Relaxed structures from a DFT study of interstitial O near the interface of amorphous HfO2 on amorphous SiO2

They can include metastable forms and reference structures, such as a clean host or a free molecule. Learned potentials proposed many of the starting structures, and made any amorphous part.

A periodic cell (Hf40O151Si35, charge +2), relaxed in r2SCAN:
226
Lattice="11 0 0 0 11 0 0 0 24.3671" pbc="T T T"
O 6.966 3.47 0.095
Hf 8.064 7.363 0.095
Si 8.104 2.3 0.2
Hf 3.312 10.686 0.219
O 1.232 3.31 0.547
O 0.943 8.543 0.518
Hf 4.325 7.52 0.856
O 7.387 1.066 1.042
O 9.337 2.893 1.111
Hf 10.588 4.644 1.103
O 6.218 8.05 1.227
Hf 10.82 10.185 1.184
O 1.591 0.23 1.318
O 8.985 8.88 1.362
O 8.762 5.933 1.516
Hf 7.073 9.972 1.451
O 4.011 0.869 1.838
O 3.495 9.268 1.803
Hf 2.352 2.091 1.938
O 0.651 5.807 2.314
O 9.761 0.352 2.358
O 3.453 6.683 2.447
O 4.082 3.358 2.589
Hf 5.633 1.947 2.805
O 0.389 2.105 2.898
O 0.22 9.011 2.895
O 5.759 10.788 2.944
O 7.324 3.072 2.961
Hf 9.153 2.011 3.189
Hf 7.89 5.067 3.236
Hf 1.62 7.554 3.172
O 9.754 4.184 3.297
O 7.554 9.231 3.294
O 1.215 3.263 3.363
Hf 9.341 8.353 3.433
Hf 3.638 10.425 3.491
O 5.985 5.575 3.645
Hf 4.05 5.138 3.725
O 2.501 1.035 3.89
O 8.36 6.735 4.349
O 8.06 0.687 4.36
Hf 0.277 5.043 4.406
O 10.915 7.118 4.439
O 2.734 8.728 4.402
O 2.175 5.906 4.529
O 5.352 1.721 4.689
Hf 6.6 10.13 4.867
Hf 1.162 1.915 5.147
O 10.01 2.29 5.164
O 4.605 10.209 5.209
O 3.844 3.868 5.31
O 9.292 9.151 5.3
O 6.094 8.188 5.417
O 7.644 4.474 5.459
O 4.452 6.276 5.585
O 0.287 0.142 5.747
O 1.262 3.886 5.764
Hf 6.527 6.246 5.792
Hf 9.172 0.32 6.059
O 10.145 5.331 6.085
Hf 4.07 8.391 6.134
Hf 9.801 7.338 6.252
Hf 4.45 2.243 6.424
Hf 9.066 3.6 6.625
Hf 2.742 5.148 6.606
O 2.429 1.652 6.688
O 7.265 10.649 6.687
O 8.36 1.819 7.146
O 8.024 6.878 7.094
O 0.447 8.033 7.132
O 2.741 9.753 7.333
O 3.096 7.034 7.413
Hf 0.777 10.063 7.357
O 4.885 0.574 7.539
O 5.936 2.907 7.624
O 9.738 10.363 7.791
O 3.433 3.692 7.932
O 5.05 8.749 7.871
O 10.974 3.069 7.962
O 1.256 5.469 8.037
O 5.851 5.786 8.027
Hf 6.761 0.988 8.26
O 8.766 4.268 8.485
Hf 1.796 2.263 8.594
O 0.834 0.508 8.764
Hf 1.646 7.386 8.806
Hf 4.011 10.344 8.95
Hf 7.788 6.069 8.986
Hf 10.782 4.63 9.244
O 9.801 6.518 9.196
Hf 5.106 4.023 9.276
Hf 4.876 7.369 9.325
O 3.323 1.284 9.496
O 0.411 8.965 9.528
O 3.151 8.483 9.631
O 6.074 10.454 9.593
O 8.407 1.183 9.673
O 6.902 7.622 9.799
Hf 10.019 10.87 9.785
O 3.784 5.777 9.893
O 5.948 2.217 10.074
O 6.85 4.662 10.216
O 1.338 3.522 10.282
O 1.041 6.271 10.503
O 9.018 9.288 10.634
Hf 7.921 2.93 10.671
O 9.8 3.715 10.906
Hf 10.384 7.715 10.872
O 3.962 3.633 11.001
Hf 7.008 9.351 11.024
O 10.773 0.922 11.223
O 5.058 8.306 11.246
O 3.844 10.573 11.225
Hf 4.153 1.658 11.417
Hf 2.557 5.053 11.459
O 8.945 6.632 11.813
Hf 0.226 2.641 11.972
Si 4.111 9.28 12.162
O 7.349 10.897 12.158
O 2.348 1.925 12.364
O 7.807 2.43 12.529
O 0.29 7.996 12.55
O 5.392 1.52 12.913
O 7.211 8.147 12.932
O 1.06 4.384 12.963
O 3.446 5.861 13.002
O 2.861 8.705 12.996
Si 6.957 1.148 13.095
Si 8.368 7.005 13.262
O 5.194 9.689 13.329
Si 1.867 1.483 13.896
O 0.349 2.002 13.857
O 1.958 10.905 13.982
O 7.707 5.782 14.073
Si 0.022 7.673 14.106
Si 6.079 8.574 14.089
O 9.722 4.176 14.253
O 9.406 7.746 14.26
Si 0.303 4.629 14.441
Si 4.278 5.957 14.376
O 5.301 7.22 14.357
Si 2.268 9.395 14.365
O 7.328 0.788 14.625
O 5.049 4.544 14.594
O 0.469 6.217 14.598
O 2.848 2.196 14.938
O 0.929 8.711 14.934
Si 8.44 4.748 15.101
O 6.889 9.224 15.303
O 3.395 9.372 15.515
O 9.303 10.148 15.624
Si 7.716 10.596 15.625
O 7.272 3.79 15.71
O 3.453 6.239 15.759
O 0.801 4.024 15.856
O 9.847 0.468 15.959
Si 5.662 3.898 15.96
O 5.043 2.434 16.302
Si 3.47 2.061 16.43
O 9.147 5.485 16.352
O 3.126 0.591 16.984
Si 3.516 10.031 16.985
O 7.426 0.035 17.149
O 0.62 1.653 17.102
Si 1.086 3.206 17.222
O 5.165 4.866 17.189
Si 4.201 6.187 17.206
O 2.7 3.142 17.381
O 5.053 10.052 17.363
Si 10.278 0.854 17.51
O 5.233 7.408 17.521
Si 8.951 5.808 17.913
O 2.634 9.136 17.991
O 7.609 6.624 18.096
Si 6.364 10.392 18.169
O 9.383 1.955 18.318
O 3.07 6.441 18.348
O 10.209 6.676 18.42
O 0.307 3.756 18.55
O 10.419 10.592 18.511
Si 6.405 7.486 18.64
O 8.791 4.463 18.789
O 6.896 9.011 18.82
Si 2.675 7.887 19.018
Si 9.841 3.294 19.118
O 6.105 0.435 19.361
O 1.239 7.722 19.683
Si 10.706 7.3 19.811
Si 9.947 10.242 20.028
O 5.919 6.922 20.09
O 3.719 8.324 20.199
O 9.88 8.643 20.204
O 8.508 10.866 20.386
Si 7.086 0.581 20.621
O 9.767 3.025 20.735
O 7.282 2.151 20.88
O 10.492 6.2 21.008
Si 4.762 7.463 21.082
O 0.018 10.897 21.071
Si 8.457 2.906 21.68
O 3.925 6.234 21.716
O 6.356 10.913 21.899
O 7.872 4.343 22.147
O 5.461 8.412 22.229
O 1.066 7.469 22.525
Si 0.453 0.277 22.562
O 0.99 1.82 22.611
Si 10.687 6.553 22.575
O 2.6 4.051 22.712
O 5.216 4.184 22.684
Si 3.874 5.08 22.851
Si 6.147 9.71 22.915
O 1.762 10.236 22.957
O 8.695 2.051 23.069
O 9.452 7.419 23.125
Si 6.686 4.537 23.242
Si 1.952 2.791 23.489
Si 1.676 8.592 23.466
O 10.793 5.322 23.644
O 7.482 9.297 23.741
O 10.418 10.898 23.72
O 6.76 6.049 23.772
O 3.272 8.566 23.771
O 3.059 1.792 24.166
O 5.288 10.316 24.202
O 3.882 5.836 24.279

A periodic cell (Hf40O151Si35, charge +1, net moment 1 μB), relaxed in r2SCAN:
226
Lattice="11 0 0 0 11 0 0 0 24.3671" pbc="T T T"
O 7.022 3.709 0.102
Si 7.984 2.392 0.202
Hf 8.045 7.371 0.153
Hf 3.313 10.772 0.21
O 1.209 3.276 0.561
O 0.805 8.733 0.566
O 7.013 1.271 0.935
Hf 4.348 7.621 0.889
O 9.307 2.817 1.085
Hf 10.614 4.625 1.148
O 6.261 8.036 1.248
O 1.639 0.278 1.271
O 9.043 8.727 1.411
Hf 10.821 10.401 1.368
O 8.737 5.831 1.468
Hf 7.262 10.092 1.481
O 3.99 0.903 1.855
O 3.427 9.283 1.868
O 9.018 0.16 1.979
Hf 2.24 2.116 2.054
O 0.666 5.887 2.285
O 4.178 3.388 2.503
O 3.459 6.721 2.462
Hf 5.664 1.964 2.671
O 0.179 1.424 2.926
O 5.828 10.803 2.918
O 7.383 3.026 2.966
O 0.214 9.148 3.002
Hf 9.25 1.896 3.101
O 9.828 4.142 3.232
Hf 7.913 4.98 3.171
Hf 1.643 7.647 3.195
O 7.562 9.178 3.322
O 1.541 3.485 3.397
Hf 9.347 8.306 3.421
Hf 3.721 10.467 3.483
Hf 4.024 5.099 3.641
O 5.992 5.526 3.594
O 2.562 1.03 3.912
Hf 0.407 4.999 4.327
O 8.348 6.68 4.303
O 8.189 0.615 4.37
O 10.933 7.111 4.41
O 2.764 8.767 4.459
O 5.409 1.697 4.622
O 2.214 5.993 4.582
Hf 6.664 10.152 4.841
Hf 1.131 1.988 4.973
O 10.011 2.335 5.166
O 4.67 10.214 5.218
O 3.924 3.903 5.307
O 9.315 9.104 5.331
O 7.636 4.437 5.417
O 6.152 8.214 5.421
O 4.505 6.313 5.55
Hf 6.571 6.263 5.635
O 0.309 0.18 5.711
O 1.31 3.881 5.817
O 10.197 5.298 6.033
Hf 9.224 0.343 6.074
Hf 4.134 8.39 6.101
Hf 9.865 7.312 6.222
Hf 4.496 2.214 6.31
Hf 9.067 3.628 6.531
O 2.47 1.643 6.59
Hf 2.797 5.18 6.551
O 7.318 10.652 6.697
O 8.06 6.809 7.03
O 0.493 8.059 7.133
O 8.405 1.837 7.156
Hf 0.832 10.1 7.267
O 2.782 9.725 7.356
O 4.917 0.581 7.527
O 3.206 7.036 7.453
O 5.958 2.9 7.585
O 9.813 10.347 7.798
O 3.457 3.715 7.925
O 5.111 8.782 7.869
O 0.046 3.05 8.005
O 1.293 5.535 7.999
O 5.85 5.785 8.068
Hf 6.803 0.971 8.213
Hf 1.876 2.264 8.433
O 8.835 4.277 8.444
O 0.912 0.495 8.733
Hf 1.711 7.441 8.779
Hf 7.817 6.053 8.914
Hf 4.042 10.351 8.924
Hf 5.155 4.025 9.195
Hf 10.848 4.672 9.156
O 9.82 6.536 9.206
Hf 4.952 7.4 9.289
O 3.354 1.288 9.477
O 0.461 8.969 9.585
O 6.118 10.465 9.593
O 8.463 1.142 9.656
O 3.223 8.496 9.662
O 6.979 7.627 9.776
Hf 10.124 10.841 9.761
O 3.844 5.81 9.91
O 5.992 2.211 10.051
O 6.911 4.635 10.167
O 1.422 3.568 10.258
O 1.098 6.275 10.475
Hf 7.989 2.92 10.58
O 9.097 9.294 10.662
O 9.866 3.749 10.851
Hf 10.428 7.688 10.87
O 4.017 3.64 10.974
Hf 7.084 9.367 10.989
O 10.797 0.945 11.242
Hf 4.272 1.671 11.321
O 5.164 8.337 11.264
O 3.9 10.591 11.256
Hf 2.676 5.111 11.371
Hf 0.316 2.717 11.762
O 8.998 6.646 11.886
Si 4.207 9.297 12.175
O 7.351 10.902 12.168
O 2.391 1.899 12.316
O 7.85 2.453 12.444
O 0.385 7.901 12.552
O 5.43 1.568 12.9
O 3.471 5.881 12.995
O 7.277 8.211 12.978
O 2.975 8.635 12.995
Si 7 1.196 13.056
O 0.981 4.165 13.094
Si 8.415 7.059 13.314
O 5.222 9.736 13.398
Si 2.069 1.37 13.802
O 0.36 1.709 13.805
O 2.168 10.823 13.985
O 10.536 0.675 14.064
Si 0.08 7.623 14.101
Si 6.167 8.66 14.142
O 7.734 5.86 14.153
O 9.627 4.109 14.323
O 9.479 7.813 14.291
Si 4.316 6.032 14.363
O 5.363 7.291 14.384
Si 2.393 9.282 14.374
Si 0.205 4.566 14.493
O 7.411 0.923 14.593
O 5.055 4.603 14.604
O 0.434 6.145 14.623
O 2.801 2.235 14.899
O 1.013 8.659 14.912
Si 8.386 4.768 15.166
O 7.029 9.375 15.308
O 3.451 9.235 15.59
O 3.452 6.299 15.726
O 7.203 3.829 15.777
Si 7.612 10.854 15.768
O 0.683 3.868 15.862
Si 5.585 3.926 15.986
O 4.937 2.465 16.301
O 9.151 10.91 16.302
Si 3.394 2.008 16.405
O 9.131 5.476 16.41
O 3.078 0.492 16.813
O 0.262 1.436 16.863
O 6.747 0.29 17.05
Si 3.348 9.928 17.052
Si 0.872 2.934 17.165
O 5.037 4.848 17.219
Si 4.178 6.238 17.188
O 2.478 2.892 17.401
O 5.296 7.388 17.417
Si 9.966 0.661 17.495
O 4.708 9.866 17.843
Si 8.918 5.745 17.984
O 2.31 9.1 17.967
O 7.593 6.575 18.191
Si 6.138 10.403 18.235
O 9.12 1.823 18.276
O 3.069 6.521 18.331
O 0.15 3.466 18.513
O 10.179 6.577 18.524
Si 6.42 7.554 18.576
O 7.002 9.069 18.55
O 10.353 10.581 18.635
O 8.702 4.361 18.779
Si 9.666 3.121 19.098
Si 2.566 7.907 19.05
O 5.974 0.314 19.532
O 1.19 7.622 19.776
Si 10.65 7.242 19.911
O 5.872 7.141 20.045
Si 9.87 10.207 20.143
O 3.617 8.401 20.195
O 9.836 8.6 20.268
O 8.403 10.79 20.471
Si 7.008 0.553 20.727
O 9.665 2.898 20.711
O 7.194 2.141 20.834
O 10.466 6.162 21.11
Si 4.703 7.578 21.08
O 10.9 10.896 21.188
Si 8.351 2.893 21.666
O 3.928 6.298 21.694
O 7.815 4.365 22.048
O 6.316 0.008 22.071
O 5.405 8.517 22.227
Si 0.422 0.346 22.64
O 0.984 1.884 22.592
O 1.028 7.516 22.623
O 5.197 4.245 22.674
Si 10.665 6.579 22.666
O 2.588 4.13 22.767
Si 3.868 5.163 22.866
Si 6.134 9.736 23.015
O 1.726 10.298 22.959
O 8.537 2.068 23.066
Si 6.675 4.655 23.176
O 9.422 7.447 23.156
Si 1.971 2.817 23.498
Si 1.592 8.688 23.546
O 6.743 6.188 23.599
O 10.791 5.333 23.7
O 3.19 8.63 23.837
O 7.509 9.346 23.782
O 10.44 0.048 23.858
O 3.1 1.807 24.088
O 3.915 5.942 24.275
O 5.267 10.241 24.313

A periodic cell (Hf40O151Si35, charge +2, net moment 2 μB), relaxed in r2SCAN:
226
Lattice="11 0 0 0 11 0 0 0 24.3671" pbc="T T T"
O 7.009 3.695 0.108
Hf 8.02 7.37 0.13
Si 7.979 2.383 0.192
Hf 3.275 10.755 0.226
O 0.781 8.682 0.52
O 1.19 3.284 0.616
O 7.019 1.255 0.937
Hf 4.33 7.606 0.898
O 9.3 2.815 1.084
Hf 10.569 4.64 1.12
O 1.58 0.264 1.285
O 6.239 8.038 1.257
Hf 10.787 10.317 1.292
O 8.719 5.816 1.446
O 9.035 8.716 1.404
Hf 7.255 10.089 1.478
O 3.952 0.88 1.882
O 3.377 9.259 1.888
O 9.044 0.15 1.981
Hf 2.213 2.092 2.084
O 0.64 5.864 2.311
O 4.149 3.368 2.505
O 3.433 6.704 2.481
Hf 5.649 1.956 2.661
O 5.819 10.802 2.918
O 0.206 1.521 2.979
O 7.376 3.004 2.968
O 0.214 9.13 2.982
Hf 9.247 1.889 3.095
Hf 7.882 4.966 3.145
O 9.81 4.135 3.231
Hf 1.655 7.66 3.223
O 7.563 9.186 3.319
Hf 9.34 8.304 3.423
Hf 3.719 10.449 3.493
O 1.614 3.503 3.559
Hf 3.99 5.072 3.641
O 5.961 5.5 3.59
O 2.532 0.98 3.929
Hf 0.358 5.029 4.298
O 8.329 6.669 4.263
O 8.195 0.61 4.376
O 10.928 7.126 4.424
O 2.768 8.76 4.491
O 5.39 1.713 4.614
O 2.195 5.98 4.631
Hf 6.668 10.16 4.839
Hf 1.093 1.898 4.991
O 10.005 2.322 5.181
O 4.675 10.229 5.232
O 3.9 3.919 5.337
O 9.296 9.087 5.342
O 7.627 4.438 5.399
O 6.16 8.226 5.426
O 4.507 6.337 5.561
Hf 6.58 6.269 5.616
O 0.294 0.128 5.729
O 1.304 3.86 5.843
O 10.207 5.293 6.016
Hf 9.21 0.332 6.097
Hf 4.16 8.419 6.127
Hf 9.885 7.326 6.243
Hf 4.5 2.216 6.316
Hf 9.05 3.628 6.518
O 2.475 1.64 6.595
Hf 2.869 5.253 6.584
O 7.307 10.667 6.701
O 8.069 6.796 7.012
O 0.515 8.075 7.136
O 8.418 1.841 7.178
Hf 0.824 10.108 7.333
O 2.776 9.732 7.405
O 4.918 0.596 7.542
O 3.275 7.058 7.511
O 5.964 2.91 7.586
O 0.132 3.156 7.805
O 9.795 10.339 7.823
O 3.466 3.735 7.934
O 5.133 8.809 7.889
O 1.315 5.582 7.954
O 5.861 5.789 8.073
Hf 6.802 0.987 8.229
Hf 1.916 2.272 8.45
O 8.877 4.291 8.427
O 0.849 0.576 8.747
Hf 1.734 7.473 8.794
Hf 7.826 6.062 8.909
Hf 4.071 10.353 8.956
Hf 10.867 4.712 9.121
Hf 5.166 4.034 9.21
O 9.844 6.56 9.166
Hf 4.966 7.404 9.297
O 3.358 1.288 9.483
O 0.482 8.999 9.575
O 6.139 10.484 9.608
O 8.466 1.167 9.668
O 3.241 8.506 9.692
O 7.001 7.639 9.765
Hf 10.096 10.869 9.791
O 3.862 5.814 9.927
O 5.997 2.226 10.06
O 1.409 3.558 10.205
O 6.932 4.645 10.163
O 1.099 6.267 10.44
Hf 7.995 2.934 10.607
O 9.106 9.298 10.674
O 9.885 3.753 10.804
Hf 10.433 7.7 10.862
O 4.008 3.642 10.977
Hf 7.092 9.371 11.012
O 10.774 0.951 11.28
Hf 4.279 1.677 11.343
O 5.182 8.341 11.261
O 3.921 10.598 11.259
Hf 2.683 5.116 11.388
Hf 0.323 2.727 11.755
O 9 6.65 11.85
Si 4.222 9.297 12.178
O 7.379 10.92 12.165
O 2.388 1.907 12.307
O 7.861 2.47 12.466
O 0.407 7.874 12.531
O 5.446 1.574 12.902
O 3.486 5.892 12.989
O 7.29 8.209 12.971
O 2.987 8.64 12.988
Si 7.017 1.201 13.07
O 0.996 4.188 13.064
Si 8.425 7.048 13.291
O 5.248 9.736 13.389
Si 2.069 1.375 13.799
O 0.367 1.738 13.804
O 2.162 10.827 13.959
O 10.53 0.714 14.069
O 7.742 5.845 14.118
Si 0.096 7.616 14.087
Si 6.185 8.657 14.146
O 9.646 4.117 14.3
O 9.494 7.798 14.26
Si 4.329 6.033 14.365
O 5.378 7.29 14.383
Si 2.398 9.29 14.366
Si 0.223 4.569 14.483
O 7.413 0.92 14.604
O 5.061 4.599 14.592
O 0.46 6.146 14.619
O 2.82 2.232 14.888
O 1.015 8.666 14.891
Si 8.395 4.763 15.146
O 7.049 9.371 15.308
O 3.458 9.245 15.576
O 3.457 6.299 15.718
O 7.212 3.824 15.754
O 0.7 3.862 15.844
Si 7.63 10.849 15.776
Si 5.596 3.921 15.976
O 4.951 2.458 16.29
O 9.173 10.913 16.288
Si 3.406 2.005 16.4
O 9.131 5.48 16.388
O 3.077 0.492 16.806
O 0.277 1.439 16.858
Si 3.355 9.928 17.046
O 6.777 0.277 17.067
Si 0.886 2.938 17.158
O 5.046 4.845 17.205
Si 4.173 6.227 17.186
O 2.492 2.898 17.39
O 5.274 7.389 17.432
Si 9.981 0.663 17.487
O 4.717 9.873 17.831
Si 8.908 5.746 17.963
O 2.322 9.086 17.952
O 7.567 6.553 18.169
Si 6.147 10.391 18.242
O 9.135 1.823 18.271
O 3.054 6.495 18.324
O 0.16 3.474 18.502
O 10.154 6.6 18.502
Si 6.409 7.538 18.583
O 6.998 9.05 18.566
O 10.355 10.575 18.622
O 8.709 4.362 18.761
Si 2.561 7.889 19.036
Si 9.676 3.127 19.087
O 5.978 0.3 19.54
O 1.179 7.615 19.755
Si 10.637 7.248 19.89
O 5.87 7.12 20.056
Si 9.876 10.214 20.132
O 3.608 8.378 20.189
O 9.838 8.608 20.274
O 8.415 10.801 20.48
Si 7.012 0.552 20.73
O 9.664 2.909 20.704
O 7.19 2.141 20.834
O 10.441 6.16 21.085
Si 4.694 7.564 21.08
O 10.926 10.911 21.158
Si 8.35 2.896 21.657
O 3.92 6.292 21.717
O 6.32 0.013 22.079
O 7.807 4.362 22.056
O 5.388 8.517 22.226
Si 0.418 0.343 22.621
O 0.967 1.885 22.634
Si 10.655 6.574 22.636
O 1.024 7.505 22.579
O 5.18 4.227 22.686
O 2.571 4.125 22.807
Si 3.858 5.152 22.882
Si 6.106 9.741 23.013
O 1.722 10.293 22.962
O 8.54 2.07 23.061
Si 6.66 4.64 23.177
O 9.416 7.436 23.155
Si 1.948 2.82 23.542
Si 1.589 8.666 23.51
O 6.723 6.174 23.606
O 10.791 5.33 23.679
O 10.409 0.008 23.811
O 3.178 8.615 23.844
O 7.48 9.344 23.792
O 3.065 1.806 24.152
O 3.911 5.927 24.297
O 5.232 10.249 24.31

A periodic cell (Hf40O151Si35), relaxed in r2SCAN:
226
Lattice="11 0 0 0 11 0 0 0 24.3671" pbc="T T T"
O 7.037 3.73 0.082
Si 7.981 2.403 0.2
Hf 8.053 7.383 0.168
Hf 3.334 10.792 0.234
O 1.224 3.29 0.57
O 0.816 8.764 0.59
O 7.015 1.287 0.932
Hf 4.351 7.627 0.918
O 9.3 2.837 1.086
Hf 10.613 4.629 1.165
O 6.264 8.031 1.239
O 1.667 0.283 1.281
O 9.054 8.754 1.402
Hf 10.83 10.447 1.403
O 8.728 5.873 1.519
Hf 7.267 10.117 1.487
O 4.001 0.917 1.883
O 3.449 9.295 1.906
O 9.007 0.177 1.988
Hf 2.237 2.127 2.083
O 0.67 5.897 2.278
O 4.167 3.398 2.539
O 3.472 6.734 2.493
Hf 5.654 1.978 2.748
O 0.166 1.442 2.845
O 5.851 10.814 2.943
O 7.38 3.038 2.993
O 0.204 9.163 3.009
Hf 9.249 1.915 3.103
O 9.83 4.149 3.231
Hf 7.911 4.995 3.231
Hf 1.649 7.66 3.209
O 7.557 9.142 3.304
O 1.531 3.491 3.419
Hf 9.354 8.288 3.399
Hf 3.733 10.489 3.511
Hf 4.009 5.1 3.702
O 5.99 5.511 3.655
O 2.542 1.036 3.931
Hf 0.402 5.027 4.333
O 8.167 0.617 4.361
O 8.373 6.677 4.365
O 10.934 7.126 4.401
O 2.687 8.812 4.51
O 2.209 6.015 4.586
O 5.304 1.695 4.665
Hf 6.693 10.083 4.856
Hf 1.147 2.029 5.018
O 10.005 2.345 5.165
O 4.71 10.132 5.196
O 3.851 3.874 5.326
O 9.307 9.109 5.304
O 0.261 0.189 5.501
O 7.66 4.423 5.459
O 6.185 8.147 5.452
O 4.494 6.26 5.597
Hf 6.553 6.2 5.735
O 1.259 3.929 5.828
Hf 9.212 0.368 6.046
O 10.177 5.313 6.025
Hf 4.148 8.33 6.12
Hf 9.803 7.295 6.207
Hf 4.394 2.213 6.4
Hf 9.112 3.619 6.586
Hf 2.75 5.131 6.634
O 2.379 1.656 6.651
O 7.341 10.63 6.706
Hf 0.931 9.982 6.886
O 8.059 6.789 7.093
O 0.458 8.008 7.131
O 8.389 1.832 7.159
O 2.851 9.649 7.224
O 4.905 0.532 7.5
O 3.169 7.004 7.478
O 5.914 2.868 7.623
O 9.921 10.307 7.685
O 5.109 8.729 7.877
O 0.013 3.051 7.979
O 3.422 3.69 7.958
O 1.235 5.537 8.042
O 5.845 5.766 8.077
Hf 6.783 0.955 8.224
O 1.123 0.153 8.442
O 8.816 4.243 8.493
Hf 1.677 2.077 8.68
Hf 1.67 7.43 8.809
Hf 3.993 10.337 8.889
Hf 7.797 6.015 8.978
Hf 5.104 3.996 9.24
Hf 10.842 4.639 9.23
O 9.789 6.488 9.305
Hf 4.926 7.382 9.333
O 3.373 1.272 9.491
O 3.199 8.506 9.644
O 6.079 10.44 9.577
Hf 10.281 10.746 9.575
O 8.482 1.072 9.656
O 0.44 8.922 9.665
O 6.964 7.603 9.819
O 3.832 5.791 9.944
O 5.971 2.17 10.07
O 6.881 4.598 10.19
O 0.297 1.329 10.292
O 1.421 3.642 10.275
O 1.092 6.313 10.524
Hf 7.986 2.871 10.56
O 9.117 9.337 10.648
O 9.841 3.686 10.904
Hf 10.399 7.68 10.933
O 3.994 3.618 11.022
Hf 7.102 9.388 10.961
O 5.151 8.343 11.287
O 3.873 10.58 11.273
Hf 4.248 1.648 11.365
Hf 2.612 5.08 11.414
Hf 0.276 2.602 11.837
O 8.976 6.645 11.961
Si 4.194 9.299 12.199
O 7.289 10.895 12.177
O 2.353 1.836 12.324
O 7.811 2.444 12.432
O 0.348 7.957 12.61
O 10.638 0.956 12.861
O 5.402 1.569 12.949
O 0.994 4.255 12.988
O 3.458 5.887 13.018
O 7.272 8.236 13.006
O 2.956 8.642 13.019
Si 6.973 1.199 13.066
Si 8.394 7.082 13.377
O 5.192 9.75 13.432
Si 1.952 1.352 13.817
O 0.315 1.79 13.899
O 2.055 10.804 14.025
Si 0.06 7.633 14.15
O 7.708 5.89 14.225
Si 6.152 8.681 14.157
O 9.621 4.146 14.273
Si 0.213 4.57 14.415
Si 4.312 6.044 14.37
O 5.352 7.309 14.404
O 9.461 7.821 14.365
Si 2.363 9.281 14.396
O 7.429 0.927 14.594
O 5.065 4.619 14.609
O 0.426 6.143 14.623
O 2.767 2.194 14.888
O 1.017 8.624 14.984
Si 8.396 4.762 15.17
O 7.018 9.391 15.33
O 3.446 9.262 15.595
O 3.457 6.298 15.746
O 7.212 3.814 15.775
O 0.685 3.852 15.784
Si 7.635 10.862 15.768
Si 5.593 3.925 15.979
O 4.923 2.471 16.279
O 9.18 10.91 16.288
Si 3.378 2.014 16.384
O 9.159 5.425 16.432
O 3.079 0.512 16.86
O 0.28 1.441 16.871
O 6.796 0.307 17.07
Si 0.866 2.957 17.115
Si 3.359 9.946 17.057
O 5.059 4.845 17.225
Si 4.19 6.23 17.199
O 2.471 2.928 17.368
O 5.298 7.388 17.438
Si 9.98 0.669 17.485
O 4.738 9.877 17.814
Si 8.928 5.738 17.993
O 2.337 9.104 17.981
O 7.606 6.584 18.171
Si 6.16 10.409 18.232
O 9.126 1.833 18.26
O 3.082 6.511 18.348
O 0.132 3.507 18.456
O 10.183 6.576 18.543
Si 6.434 7.556 18.582
O 7.015 9.07 18.558
O 10.361 10.6 18.642
O 8.69 4.369 18.811
Si 9.671 3.13 19.081
Si 2.586 7.905 19.055
O 5.982 0.306 19.539
O 1.208 7.623 19.781
Si 10.667 7.249 19.921
O 5.9 7.143 20.058
O 3.642 8.405 20.194
Si 9.886 10.222 20.15
O 9.86 8.613 20.271
O 8.412 10.789 20.479
Si 7.018 0.555 20.731
O 9.687 2.89 20.696
O 7.213 2.142 20.825
O 10.483 6.179 21.129
Si 4.725 7.587 21.087
O 10.908 10.911 21.204
Si 8.373 2.894 21.656
O 3.94 6.314 21.704
O 7.835 4.369 22.023
O 6.325 0.023 22.079
O 5.414 8.536 22.229
O 1.003 1.898 22.601
Si 0.437 0.36 22.656
O 5.217 4.264 22.659
Si 10.673 6.599 22.687
O 1.043 7.527 22.654
O 2.608 4.142 22.78
Si 3.888 5.176 22.875
Si 6.144 9.75 23.026
O 1.739 10.31 22.969
O 8.549 2.079 23.062
Si 6.7 4.671 23.155
O 9.434 7.475 23.167
Si 1.99 2.828 23.514
O 6.78 6.204 23.566
Si 1.601 8.708 23.574
O 10.778 5.346 23.716
O 7.519 9.36 23.788
O 10.458 0.074 23.878
O 3.2 8.646 23.867
O 3.123 1.815 24.089
O 3.942 5.952 24.285
O 5.284 10.256 24.326
